Formula	Symmetry	Method	Mean κ_lat (T = 300 K) [W/(m·K)]	300 K lattice thermal conductivity (LTC) transverse to the c axis [W/(m·K)]	Lattice thermal conductivity κL along c at room temperature [W/(m·K)]	Average κL at room temperature (isotopically pure) [W/(m·K)]
In2GaN3	I-4m2, tetragonal	PET-OMat-S (machine-learned potential)	66.35	73.25	52.55	68.90
GaAl2As3	P3m1	PET-OMat-S (machine-learned potential)	35.98	39.07	29.80	36.36